Calculated properties

Formula, System, Functional, Remark, Result
bilayer of GaSe-type GaInS2 (S-In-Ga-S from the bottom) on SnSe2 with its upper layer shifted 5/6 of the cell's long diagonal from AbC CbbC stacking, "sites lettered from the bottom, anions in capitals, strained to a common lattice, AbC AccA is at 1/3", r²SCAN+rVV10, not checked against measurements, energy relative to AbC AccA stacking 46.29 meV per unit cell; distance from the top atomic plane of the lower layer to the bottom atomic plane of the upper layer 3.520 angstrom; potential step ΔV (upper minus lower vacuum) 332.6 mV
a bilayer of GaSe-type Ga2SSe (Se-Ga-Ga-S from the bottom) on SnS2 midway between AbC AccA and AbC BaaB stacking, "sites lettered from the bottom, anions in capitals, strained to a common lattice", optB86b-vdW, not checked against measurements; sensitive to the choice of valence shells, energy relative to AbC AccA stacking 19.15 meV per unit cell; distance from the top atomic plane of the lower layer to the bottom atomic plane of the upper layer 3.225 angstrom